Formula & Space group & System & Method & Remark & Result \\
\hline
gaseous As(NCO)3 & - & name: tris(isocyanato)arsine & binary-encounter-Bethe (BEB) theory on G0W0 levels//ωB97X-D3(BJ) & not checked against measurements & electron energy at the peak of the ionization cross section 88 eV \\
bare GaAs(110) & - & Cl atom (in Cl2HSi; bonded to Si; one of 2 alike) of reacted SiHCl3 (split into Cl2HSi (on As) and Cl (on Ga)), coverage 0.74 per nm² & r2SCAN on r2SCAN+rVV10 geometries & other products may be lower & Bader charge of Cl (ground state) -0.73 e; Bader charge of Cl (with the core hole, counting its charge) 0.02 e; adsorbate's gain of Bader electrons with the core hole (which overstates the charge transfer) 0.47; range of the initial-state Cl 2p3/2 shifts over the like atoms (highest less lowest) 0.28 eV \\
clean α-Al$_{2}$O$_{3}$(1$\bar{1}$02) surface & - & etch step *AlCl2 + HCl(g) → *AlCl2-Cl + H (on 1 Cl) (HCl splitting its H-Cl bond; once the site has reacted with 2 HCl), 1.22 nm² surface cell & RPBE//r2SCAN+rVV10 & not checked against measurements; other bonds change too; the product isn't quite the equation's & reaction energy (from the separated reactants to the product) -0.01 eV \\
As vacancy with extra F near the Ga-terminated GaAs(001)/Al$_{2}$O$_{3}$ interface & - & 1.7 Å beneath interface 1 in GaAs, upper cation-terminated (001) GaAs–Al$_{2}$O$_{3}$ interface & r²SCAN & one site in one model; one charge is only metastable; includes a wider rearrangement of the stack; its depth differs with its charge; the same calculation in HSE06 missed its lab check & transition level above valence band of GaAs (+2/0) -0.02 eV; transition level above valence band of GaAs (+1/0) -0.48 eV; transition level above valence band of GaAs (0/-1) 1.38 eV; transition level above valence band of GaAs (0/-2) 0.87 eV \\
the aqueous cleavage of the Si-N bond of Si(OH)3-NHSi(NH2)3 (a cluster model of silicon nitride) by water & - & 3 further explicit waters, in pure water, associative path & B3LYP-D4/C-PCM & this method missed its lab check; ωB97M-V's Si-N barriers are far below those from measured etch rates & Gibbs energy rise at 25 °C (between the two points that set ωB97M-V's barrier) 80.1 kJ/mol \\
Ta at the Σ3 (111)[1-10] symmetric tilt grain boundary in fcc Rh & - & substituting for Rh 2.2 Å from the boundary plane, one solute atom per 0.75 nm² & r²SCAN & this method missed its lab check & segregation energy from a substitutional site in bulk Rh (negative if bound) -0.08 eV \\
gas-phase dissociative ionization e⁻ + SiF3(iPr-amd) → SiF2(iPr-amd) + F⁺ + 2 e⁻ & - & iPr-amd: N,N'-diisopropylacetamidinato & B2GP-PLYP-D3(BJ)//ωB97X-D3(BJ) & not checked against measurements & thermochemical threshold energy at 0 K 24.25 eV \\
H elimination from adsorbed cyclo[CH(CH$_{2}$CH$_{3}$)CH$_{2}$CH$_{2}$CH$_{2}$CH$_{2}$] to adsorbed cyclo[C(CH$_{2}$CH$_{3}$)CH$_{2}$CH$_{2}$CH$_{2}$CH$_{2}$] plus adsorbed H on the Al-terminated NiAl(100) surface & - & - & harmonic transition-state theory on RPBE//rev-vdW-DF2 & further bonds break past the saddle; the reactant is unbound in this method, so this means little & log10 of the forward rate constant in s⁻¹ (200 °C) 0.7; log10 of the forward rate constant in s⁻¹ (300 °C) 2.7; log10 of the forward rate constant in s⁻¹ (400 °C) 4.1 \\
amorphous Si$_{46}$N$_{32}$C$_{26}$H$_{28}$ (SiCN:H, [H] = 21 at.%) & - & reaction Si-H + HCl → Si-Cl + H2 of one molecule with one Si-H bond, Si–H 1.49 Å, one bond taken as typical, target Si bearing 1 H, 1 N and 2 C, outgoing H linked to 1 Si & rev-vdW-DF2 on r2SCAN+rVV10 geometries & not checked against measurements; the glass is a bond-switching model; other bonds change too; this glass's gap and easiest reactions may be those of defects & energy of the molecule beside the bond before it reacts (relative to the free gas and the empty glass) 0.65 eV \\
InP & F-43m & Ga on P's site at the P core of the 30° Shockley partial, Burgers vector 1/6⟨112⟩, line along ⟨110⟩, glide plane (111), core structure: glide set, with its core atoms paired along the line, one defect per 16.7 Å of line & HSE06 on r2SCAN geometries & the same calculation in r2SCAN missed its lab check in Si & binding energy to the dislocation (positive if they attract, charge 0) 1.41 eV; binding energy to the dislocation (positive if they attract, charge -1) 1.31 eV; binding energy to the dislocation (positive if they attract, charge -2) 1.25 eV \\
gaseous Mn(OH)(acac) & - & name: (acetylacetonato)(hydroxo)manganese & ωB97M-V without VV10//ωB97X-D3(BJ) & not checked against measurements & mean static electronic polarizability 15.1 Å³ \\
hydrogenated amorphous silicon carbide (SiC:H) with 42% H (modelled as Si40C44H60) & - & reaction Si-C + CH3OH → Si-OCH3 + H-C of one molecule with one Si-C bond, at one 1.89 Å bond picked as typical, with the attacked Si bonded to 4 C, and the leaving C to 2 H and 2 Si at angles of 105°, 107° and 115° to the bond, before the molecule comes & r2SCAN+rVV10 & the glass is a bond-switching model & Bader charge of the attacked Si 2.75 e; Bader charge of the leaving C -1.40 e \\
bixbyite In$_{2}$O$_{3}$ & - & (N$_\text{O}$ + Mg$_\text{In}$) complex, ground-state configuration in each charge state & r²SCAN & not checked against measurements & transition level above valence band (+2/+1) 1.16 eV; pressure coefficient of the transition level's height above the valence band (+2/+1) -30 meV/GPa; pressure coefficient of the transition level's depth below the conduction band (+2/+1) 63 meV/GPa \\
gas-phase dissociative ionization e⁻ + Si(OMe)3(dmp) → Si(OMe)3⁺ + dmp + 2 e⁻ & - & dmp: 3-dimethylaminopropyl & B2GP-PLYP-D3(BJ)//ωB97X-D3(BJ) & not checked against measurements & thermochemical threshold energy at 0 K 9.94 eV \\
MgSe$_{4}$Zn$_{3}$ & P$\bar{4}$3m & Pt$_\text{Zn}$ center, atomically ordered alloy & DD-RSH-CAM & - & distance from the Pt atom to its nearest neighbour, Se (charge +1) 2.47 Å; displacement of the Pt atom from the lattice site (charge +1) 0.01 Å; distance from the Pt atom to its nearest neighbour, Se (charge 0) 2.46 Å; displacement of the Pt atom from the lattice site (charge 0) 0.27 Å; distance from the Pt atom to its nearest neighbour, Se (charge -1) 2.42 Å; displacement of the Pt atom from the lattice site (charge -1) 0.76 Å \\
rutile TiO2 & P42/mnm & Ir on Ti's site, charge -1 & r²SCAN & - & Bader charge of O (mean over 6 atoms 2.0 Å from the defect's centre) -1.07 e; Bader charge of Ti (mean over 2 atoms 2.9 Å from the defect's centre) 2.32 e; Bader charge of O (mean over 4 atoms 3.5 Å from the defect's centre) -1.17 e; Bader charge of O (mean over 3 atoms 3.6 Å from the defect's centre) -1.18 e \\
amorphous Ga-Zn oxide (Ga:Zn = 5:1) & - & O atom (bonded to 2 Ga and 1 Zn; 3.62 Å from the defect) at an O vacancy (charge +2; the missing O was bonded to 3 Ga; nearest metals Ga at 1.8 Å, Ga at 2.4 Å, Ga at 2.6 Å, Ga at 2.9 Å and Ga at 3.3 Å) & r²SCAN & not checked against measurements; a learned potential made the glass; includes a lasting rearrangement of the glass; without the cell's charged background, about 0.2 eV higher per unit of positive charge; with the core hole its sign may differ & initial-state O 1s binding-energy shift (relative to its element's mean in the defect-free film) 0.13 eV; initial-state O 1s binding-energy shift (relative to the same atom without the defect) -0.01 eV \\
slab model of the monoclinic ZrO$_{2}$ (001) surface (P21/c, free-standing, 6 cation layers) & - & 2×1 cell, bare, 2 Nd_Zr + 1 V_O per 54 Å² cell, dopants in the second cation layer & r2SCAN+rVV10 & this method missed its lab check; includes a lasting rearrangement of the host; the doped film is only metastable with the dopants in the middle; includes a rearrangement of a face with the dopants in the middle & segregation energy from the film's middle (negative if favorable) -0.514 eV per Nd \\
4H-SiC slab with SiO$_{2}$-covered polar surfaces & - & Si atom (bonded to 3 C at 1.77 to 1.80 Å; 2.9 Å from the defect's centre; 1.3 Å into the 4H-SiC from the interface at the Si face (0001) of 4H-SiC) at interstitial H (charge +1; 1.1 Å into the amorphous SiO2 from the interface at the Si face (0001) of 4H-SiC) in a stack & HSE06 & one small model of the interface & intrinsic-atomic-orbital (IAO) charge of Si (ground state) 1.19 e \\
gaseous Pd(OH)(dmap) & - & name: (1-dimethylamino-2-propoxo)(hydroxo)palladium & ωB97M-V//ωB97X-D3(BJ) & - & change in the anion's energy on relaxing from the neutral's geometry -0.60 eV \\
GaAlSb2 & P-4m2 & Be on Al's site, an ordered alloy & HSE06 + a hydrogenic model with r2SCAN's band mass & spin-orbit coupling matters here, and is left out; not checked against measurements & transition level above valence band (0/-1) 0.02 eV; transition level below conduction band (0/-1) 1.07 eV \\
fluorinated m-HfO$_{2}$($\bar{1}$11), F areal density 18.3 × 10¹⁴ cm⁻² & - & reaction Hf* + 4 F* + en(g) → Hf vacancy + HfF4(en)(g) (en = ethylenediamine) at a top Hf atom (originally bonded to 6 F; already out on the surface, 6.3 Å from its lattice site), restructured surface, 1.31 nm² supercell & ωB97M-V//r2SCAN+rVV10 & not checked against measurements; the surface has many rebuilt forms, and lower ones may exist; the surface is metastable, as it has a lower form & overall reaction energy per atom removed 0.56 eV \\
a-InGaZnO (In:Ga:Zn = 1:1:4) & - & O atom (bonded to 1 Ga and 3 Zn; 2.87 Å from the defect) at an O vacancy (charge 0; the missing O was bonded to 2 Ga and 2 Zn; nearest metals Ga at 1.5 Å, Ga at 1.6 Å, Zn at 2.5 Å, Zn at 2.8 Å and Zn at 3.3 Å) & HSE06 on r2SCAN geometries & such values missed their lab check; a learned potential made the glass; includes a lasting rearrangement of the glass & quadrupole coupling C_Q of ¹⁷O 1.21 MHz \\
a-InGaZnO (In:Ga:Zn = 10:1:1) & - & H atom (neighbours In at 1.95 Å (which has 4 O), In at 2.02 Å (4 O); nearest O at 2.72 and 2.80 Å) at an O vacancy holding one H (charge +1; as H on metal; the missing O was bonded to 4 In; nearest metals In at 2.1 Å, In at 2.1 Å, In at 2.5 Å, In at 2.9 Å and Zn at 3.7 Å) & HSE06 on r2SCAN geometries & such values missed their lab check, which had only other elements; a learned potential made the glass & quadrupole coupling C_Q of ²H 0.041 MHz; field-gradient asymmetry η 0.56 \\
interstitial O close to the interface of Al$_{2}$O$_{3}$ on the As-terminated (001) surface of In$_{0.5}$Ga$_{0.5}$As & - & 8.6 Å into the In0.5Ga0.5As from interface 1, the upper As-terminated (001) face of In0.5Ga0.5As against Al2O3, bonded to 1 As + 1 Ga at charge 0, bonded to 2 Ga + 2 In at charge -2, Fermi level at the VBM of In0.5Ga0.5As, against O2 molecules & HSE06 & one site in one model; not checked against measurements & formation energy (charge 0) -1.09 eV \\
the product complex of the gas-phase protolysis ScH2Br + H2 → ScH3 + HBr & - & singlet & ωB97M-V//ωB97X-D3(BJ) & not checked against measurements & enthalpy at 298 K relative to the separated reactants 175.7 kJ/mol \\
Si(100)-(2×1) passivated with one F per dimer atom (two per dimer) & - & etch step Cl(g) → Cl (on its neighbour Si), with none of the surface's bonds parted (the first reaction of Cl• near the Si-Si back bond of (*Si)2SiF2; once the site has reacted with 1 F2), 1.18 nm² surface cell & RPBE//r2SCAN+rVV10 & r2SCAN+rVV10 missed its lab check on barriers; a barrierless path may exist; a lower path may exist; another bond may react more easily; its electronic state is in doubt; semilocal DFT tends to lower or remove radicals' barriers; the etchant has already bound at the start; the path was followed in a higher electronic state; the saddle may be that of another motion; without the halogen atom's spin-orbit coupling & transition-state energy (relative to the separated reactants) -0.83 eV \\
SiO$_{2}$(101) (α-cristobalite, 4.9 single silanols/nm²) & - & band of the rock of CH3 bonded to Si (mixed with the antisymmetric Si-C stretch of CH3 bonded to Si; the 2nd highest in wavenumber of 3 such; 2 modes per cell) at the reacting site before the step O-SiMe3* + ZrCp(NMe2)3 → O-Zr(C5H5)(NMe2)2* + SiMe3(NMe2) (earlier: SiMe3(NMe2) binds at O-H and loses NMe2 as HNMe2), cell area 1.6 nm² & rev-vdW-DF2 & such values missed their lab check in r2SCAN+rVV10 & harmonic wavenumber (intensity-weighted mean) 747 cm-1 \\
polar orthorhombic (Pca21) ZrO2 with La on 6.25% of the cation sites and compensating vacancies on 1.56% of the O sites & - & (001) film at 0% biaxial strain, one quasi-random Zr30La2O63 cell, uniform polarization reversal with oxygen crossing the cation planes, through Pbcm & r2SCAN+rVV10 & - & mean travel of the anions relative to the cations 0.709 Å; effective charge of an anion over its travel -2.02 e \\
CMo$_{2}$ & Pbcn & Os$_\text{C}$ center & r²SCAN & not checked against measurements & solution energy (against bulk Os and diamond) 5.58 eV \\
C-type O$_{3}$Y$_{2}$ & - & (Si$_\text{Y}$ + N$_\text{O}$) complex, q = -2, 6-fold coordinated Y site, host Y–O bond lengths 2.25–2.33 Å & r²SCAN & - & Bader charge of O (one atom 4.1 Å from the defect's centre) -1.46 e; Bader charge of O (one atom 4.2 Å from the defect's centre) -1.47 e; Bader charge of Y (mean over 2 atoms 4.4 Å from the defect's centre) 2.19 e \\
a shorted capacitor of polar (Pca21) HfO2 (001) between Ti-ended TiN(111) electrodes & - & 8 cation planes thick, rock-salt TiN strained to fit the film, abrupt single-domain model, polarization counted from cubic fluorite, polarized from bottom to top, with one O moved from the film's outermost layer into the electrode at the bottom interface, one per 79 Å², neutral cell & PBEsol with a finer k-mesh on r2SCAN+rVV10 geometries & the same calculation in r2SCAN+rVV10 missed its lab check; an electrode reconstructed; the defect may be spread over several sites; includes a slide or shear of the stack & energy to move that O into the electrode 0.67 eV \\